Computed values

ωB97X-D3(BJ) gives gaseous Rh(SiH3)(CO)⁻ (doublet, anion of: carbonyl(silyl)rhodium) a Rh–Si separation of 2.485 Å, a Rh–C separation of 1.851 Å and an angle subtended at Rh by C and Si of 179 degrees.
ωB97X-D3(BJ) predicts that the post-reactive complex for RhCl3 + Si2H6 → Rh(SiH3)Cl2 + SiH3Cl (silylation, gas phase) (total electron spin 0) has a length of the additional Rh-Si bond between the two reactants of 2.18 Å, a Mayer bond order of the extra rhodium–silicon bond connecting the two reactant fragments of 0.86, a length of the additional Rh-H bond between the two reactants of 1.74 Å, a Mayer bond order of the extra rhodium–hydrogen bond connecting the two reactant fragments of 0.35 and a sum of Hirshfeld atomic charges Σq over the fragment from reactant 1 of -0.25 e.
ωB97X-D3(BJ) gives the gas-phase RhCl3 + SiH3 abstraction product complex before separation into RhCl2 and SiH3Cl (spin multiplicity 2) a length of the additional Rh-Si bond between the two reactants of 2.34 Å, a Mayer bond order of the extra rhodium–silicon bond connecting the two reactant fragments of 0.60, a length of the additional Rh-H bond between the two reactants of 1.70 Å, a Mayer bond order of the extra rhodium–hydrogen bond connecting the two reactant fragments of 0.36, a sum of Hirshfeld atomic charges Σq over the fragment from reactant 1 of -0.22 e and a Nα − Nβ on the first reactant fragment of 1.00.
ωB97X-D3(BJ) predicts that gaseous Rh(SiH3)(CO)2⁻ (doublet, anion of: dicarbonyl(silyl)rhodium) has a Rh–Si separation of 2.291 Å, a central atom–ligand distance d(Rh–C) of 1.891 Å, a C–Rh–C angle of 168 degrees, a C-Rh-Si bond angle (min.) of 89 degrees and a ∠(C–Rh–Si)_max of 90 degrees.
ωB97X-D3(BJ) predicts that the reaction of RhH(CO)4 with Si2H6 to form Rh(SiH3)(CO)4 and SiH4 in the gas phase has a newly formed Rh–Si bond distance in product 1 of 2.40 Å, a Mayer bond order between the newly bonded Rh and Si atoms in the first product of 0.79, a Hirshfeld partial charge on the Rh atom of the first product of 0.15 e, a length of the new silicon–hydrogen bond in the second reaction product of 1.48 Å, a Mayer bond order of the second product's new silicon–hydrogen bond of 0.96 and a Hirshfeld partial charge q(Si) in the second product of 0.29 e.
ωB97X-D3(BJ) gives gaseous Rh(SiH3)⁻ (doublet, anion of: (silyl)rhodium) a Rh–Si separation of 2.234 Å.